Simulation summary

Task: estimate the MACE-MPA-0 (machine-learned potential) result for ordered Ga0.5Al0.5N [P3m1].
Answer: bulk elastic modulus 169 GPa